DFT results

At the r²SCAN on HSE06 geometries level, a defect pair of a Si substitutional on Al and a C substitutional on Al in corundum (alumina) (charge +1, spin 1/2, about C3 symmetry, nucleus: Al with 6 O at 1.84 to 1.97 Å, 2.84 Å from the atom with the most spin, mean of 3 alike) (remark: the isotropic part lacks core polarization) shows an isotropic ²⁷Al HFCC of 2.61 MHz and an axial part b of the aluminum-27 hyperfine interaction (A∥ = A_iso + 2b) of 0.96 MHz.
According to PBEsol ΔSCF on r²SCAN+rVV10 geometries, an F atom (in F6W; bonded to W; one of 4 alike) of reacted WF6 (turned into F6OW (with O from the slab, on Al)) on AlN(101̄0) slab with each top Al terminated by a single OH and each top N by a single H (1.08 nm⁻² coverage) (remark: its lab check passed, but had no case like this; the surface is metastable, as it has a lower form; other products may be lower) has an EB(F 1s) (adsorbate-free surface E_vac = 0, calibrated to one experimental line) of 690.34 eV.
At the HSE06 on r²SCAN geometries level, an O atom (bonded to 2 Ga and 2 Zn at 1.86 to 2.22 Å) in amorphous InGaZnO_x (In/Ga/Zn molar ratio 1/4/1) (defect-free, melt-quenched sample 5) (remark: such values missed their lab check; a learned potential made the glass) shows a C_Q(¹⁷O) of 3.93 MHz.
According to rev-vdW-DF2, the saddle point for C migration into the Mo(100) surface (1.3 carbon atoms nm⁻², on the path linking the energetically preferred surface and subsurface (to 2.15 Å depth) positions) has a C vibrational frequency (lower of two transverse modes, frozen lattice) of 407 cm^-1 and a C vib. freq. (fixed host, higher of 2 modes ⊥ to path) of 792 cm^-1.